CmS (Fm-3m, no. 225); DFT-r2SCAN; Cm-site μ_spin magnitude (incl. SO coupling) 6.51 μB